Computed values

Formula & Space group & Case & Theory & Specific surface energy [J/m^2] \\
\hline
ZrIr & P2$_{1}$/m, no. 11 & (001) facet & DFT (r2SCAN) & 1.6 \\
Sr$_{4}$Ti$_{3}$GeO$_{12}$ & R$\bar{3}$m, no. 166 & (11$\bar{2}$6) facet & DFT (r2SCAN) & 1.2 \\
PtCd4 & Im-3m & (321) surface & DFT (r2SCAN) & 1.0 \\
Ag13Cu10Te3I21 & Pmm2 & (001) surface & r2SCAN+rVV10 & 0.2 \\
K$_{2}$Ni$_{2}$Si$_{2}$O$_{7}$ & P$\bar{3}$1m, no. 162 & (10$\bar{1}$0) facet & DFT (r2SCAN) & 0.6 \\
Ca$_{4}$AgZn$_{3}$ & Pmm2, no. 25 & (111) facet & DFT (r2SCAN) & 0.7 \\
NaLiCuAl$_{4}$Si$_{2}$ & I4mm, no. 107 & (001) facet & DFT (r2SCAN) & 0.3 \\
Ba4Pt3Si20 & Pm-3n & (111) surface & DFT (r2SCAN) & 0.9 \\